| crystal | space group | method | result |
|---|---|---|---|
| zinc hafnium fluoride (Zn2HfF8) | C2/m, no. 12 | DFT-r2SCAN | density-of-states mass of conduction electrons 0.59 m_e; effective density of states for electrons at room temperature 1.1e+19 cm⁻³; energy of the next conduction band above the lowest one 1.29 eV; mh* 3.9 m_e; hole DOS effective mass 14 m_e; effective valence band density of states (300 K) 1.3e+21 cm⁻³ |
| calcium magnesium iridium oxide (Ca2MgIrO6) | C2/m, no. 12 | DFT-r2SCAN | density-of-states mass of conduction electrons 2.1 m_e; effective density of states for electrons at room temperature 7.8e+19 cm⁻³; energy difference from the first conduction band to the next with the same spin 0.36 eV; mh* 2.4 m_e; hole DOS effective mass 2.3 m_e; effective valence band density of states (300 K) 9e+19 cm⁻³ |
| AcHgIO6 | P312, no. 149 | DFT-r2SCAN | density-of-states mass of conduction electrons 0.44 m_e; effective density of states for electrons at room temperature 7.4e+18 cm⁻³; energy of the next conduction band above the lowest one 2.38 eV; mh* 5.8 m_e; hole DOS effective mass 9.4 m_e; effective valence band density of states (300 K) 7.2e+20 cm⁻³ |
| C10H16O3 | P2_1, no. 4 | r2SCAN+rVV10 | density-of-states mass of conduction electrons 11 m_e; effective density of states for electrons at room temperature 9.2e+20 cm⁻³; energy of the next conduction band above the lowest one 0.00 eV; hole DOS effective mass 26 m_e; effective valence band density of states (300 K) 3.4e+21 cm⁻³; energy separation between the two highest valence bands 0.00 eV |
| Rb2HfSb2O6 | C2/m, no. 12 | r2SCAN+rVV10 | density-of-states mass of conduction electrons 1.7 m_e; effective density of states for electrons at room temperature 5.8e+19 cm⁻³; energy of the next conduction band above the lowest one 0.58 eV; mh* 1.3 m_e; hole DOS effective mass 1.3 m_e; effective valence band density of states (300 K) 3.6e+19 cm⁻³ |
| Sr3ZnNb2O9 (strontium zinc niobate) | P-3m1, no. 164 | DFT-r2SCAN | density-of-states mass of conduction electrons 0.97 m_e; effective density of states for electrons at room temperature 2.4e+19 cm⁻³; energy of the next conduction band above the lowest one 0.13 eV; mh* 1.0 m_e; hole DOS effective mass 7.6 m_e; effective valence band density of states (300 K) 5.2e+20 cm⁻³ |
| cesium strontium vanadium selenide (CsSrVSe4) | P2_1/m, no. 11 | r2SCAN+rVV10 | density-of-states mass of conduction electrons 2.7 m_e; effective density of states for electrons at room temperature 1.1e+20 cm⁻³; energy of the next conduction band above the lowest one 0.13 eV; mh* 1.1 m_e; hole DOS effective mass 2.7 m_e; effective valence band density of states (300 K) 1.1e+20 cm⁻³ |
| lead titanium oxide (PbTi2O5) | Pmmn, no. 59 | DFT-r2SCAN | density-of-states mass of conduction electrons 4.1 m_e; effective density of states for electrons at room temperature 2.1e+20 cm⁻³; energy of the next conduction band above the lowest one 0.25 eV; mh* 1.8 m_e; hole DOS effective mass 2.7 m_e; effective valence band density of states (300 K) 1.1e+20 cm⁻³ |
| Sr2IBr3 | R-3m, no. 166 | r2SCAN+rVV10 | density-of-states mass of conduction electrons 0.53 m_e; effective density of states for electrons at room temperature 9.6e+18 cm⁻³; energy of the next conduction band above the lowest one 0.16 eV; mh* 1.2 m_e; hole DOS effective mass 1.2 m_e; effective valence band density of states (300 K) 3.3e+19 cm⁻³ |
| cesium silver oxide (CsAgO) | I4/mmm, no. 139 | r2SCAN+rVV10 | density-of-states mass of conduction electrons 0.46 m_e; effective density of states for electrons at room temperature 7.8e+18 cm⁻³; energy of the next conduction band above the lowest one 0.13 eV; mh* 2.8 m_e; hole DOS effective mass 3.9 m_e; effective valence band density of states (300 K) 1.9e+20 cm⁻³ |
| lizardite-1T (Mg3Si2O5(OH)4) | - | r2SCAN+rVV10 | density-of-states mass of conduction electrons 0.51 m_e; effective density of states for electrons at room temperature 9.3e+18 cm⁻³; energy of the next conduction band above the lowest one 2.82 eV; mh* 4.2 m_e; hole DOS effective mass 10 m_e; effective valence band density of states (300 K) 8e+20 cm⁻³ |
| magnesium nickel tungsten oxide (MgNi2WO6) | R3, no. 146 | r2SCAN+U | density-of-states mass of conduction electrons 11 m_e; effective density of states for electrons at room temperature 9.5e+20 cm⁻³; energy difference from the first conduction band to the next with the same spin 0.01 eV; mh* 4.8 m_e; hole DOS effective mass 9.1 m_e; effective valence band density of states (300 K) 6.9e+20 cm⁻³ |
| barium yttrium gold oxide (Ba2YAuO6) | Fm-3m, no. 225 | DFT-r2SCAN | density-of-states mass of conduction electrons 4.7 m_e; effective density of states for electrons at room temperature 2.5e+20 cm⁻³; energy of the next conduction band above the lowest one 0.00 eV; mh* 4.7 m_e; hole DOS effective mass 14 m_e; effective valence band density of states (300 K) 1.3e+21 cm⁻³ |
| KPaTe2Cl | P2_1/m, no. 11 | r2SCAN+rVV10 | density-of-states mass of conduction electrons 8.7 m_e; effective density of states for electrons at room temperature 6.4e+20 cm⁻³; energy difference from the first conduction band to the next with the same spin 0.04 eV; hole DOS effective mass 22 m_e; effective valence band density of states (300 K) 2.6e+21 cm⁻³; energy separation to the next valence band of the same spin 0.05 eV |
| indium chloride (In5Cl9) | R-3c, no. 167 | r2SCAN+rVV10 | density-of-states mass of conduction electrons 1.0 m_e; effective density of states for electrons at room temperature 2.5e+19 cm⁻³; energy of the next conduction band above the lowest one 0.22 eV; mh* 4.2 m_e; hole DOS effective mass 10 m_e; effective valence band density of states (300 K) 8.1e+20 cm⁻³ |
| C2H10Cl2N2O | P2_1/c, no. 14 | r2SCAN+rVV10 | density-of-states mass of conduction electrons 2.0 m_e; effective density of states for electrons at room temperature 7.1e+19 cm⁻³; energy of the next conduction band above the lowest one 0.42 eV; mh* 5.7 m_e; hole DOS effective mass 6.8 m_e; effective valence band density of states (300 K) 4.5e+20 cm⁻³ |
| K3SbSeS3 | R3c, no. 161 | r2SCAN+rVV10 | density-of-states mass of conduction electrons 1.0 m_e; effective density of states for electrons at room temperature 2.7e+19 cm⁻³; energy of the next conduction band above the lowest one 0.06 eV; mh* 1.9 m_e; hole DOS effective mass 3.1 m_e; effective valence band density of states (300 K) 1.4e+20 cm⁻³ |
| CsPt(SO4)2 | P-1, no. 2 | DFT-r2SCAN | density-of-states mass of conduction electrons 10 m_e; effective density of states for electrons at room temperature 8.4e+20 cm⁻³; energy difference from the first conduction band to the next with the same spin 2.86 eV; mh* 5.5 m_e; hole DOS effective mass 6.5 m_e; effective valence band density of states (300 K) 4.1e+20 cm⁻³ |
| sodium lithium bismuth oxide (NaLi6BiO6) | R-3m, no. 166 | DFT-r2SCAN | density-of-states mass of conduction electrons 0.52 m_e; effective density of states for electrons at room temperature 9.3e+18 cm⁻³; energy of the next conduction band above the lowest one 3.53 eV; mh* 1.6 m_e; hole DOS effective mass 5.8 m_e; effective valence band density of states (300 K) 3.5e+20 cm⁻³ |
| SrEuSi2N4 | I-4, no. 82 | DFT-r2SCAN | density-of-states mass of conduction electrons 3.6 m_e; effective density of states for electrons at room temperature 1.7e+20 cm⁻³; energy difference from the first conduction band to the next with the same spin 0.30 eV; separation between the spin-up and spin-down conduction band minima 0.48 eV; mh* 48 m_e; hole DOS effective mass 26 m_e |
| TlReO4 | P21/c | DFT-r2SCAN | density-of-states mass of conduction electrons 6.2 m_e; effective density of states for electrons at room temperature 3.9e+20 cm⁻³; energy of the next conduction band above the lowest one 0.00 eV; mh* 3.1 m_e; hole DOS effective mass 6.9 m_e; effective valence band density of states (300 K) 4.5e+20 cm⁻³ |
| rubidium calcium indium chloride (RbCaInCl4) | I4mm, no. 107 | r2SCAN+rVV10 | density-of-states mass of conduction electrons 3.5 m_e; effective density of states for electrons at room temperature 1.6e+20 cm⁻³; energy of the next conduction band above the lowest one 0.82 eV; mh* 1.9 m_e; hole DOS effective mass 5.0 m_e; effective valence band density of states (300 K) 2.8e+20 cm⁻³ |
| EuGa2Br8 | C2/m | r2SCAN+rVV10 | density-of-states mass of conduction electrons 0.28 m_e; effective density of states for electrons at room temperature 3.8e+18 cm⁻³; energy difference from the first conduction band to the next with the same spin 0.68 eV; separation between the spin-up and spin-down conduction band minima 0.10 eV; hole DOS effective mass 34 m_e; effective valence band density of states (300 K) 5e+21 cm⁻³ |
| CaBi6O4(AsO4)4 | P-1, no. 2 | DFT-r2SCAN | density-of-states mass of conduction electrons 2.6 m_e; effective density of states for electrons at room temperature 1.1e+20 cm⁻³; energy of the next conduction band above the lowest one 0.07 eV; mh* 6.4 m_e; hole DOS effective mass 11 m_e; effective valence band density of states (300 K) 9e+20 cm⁻³ |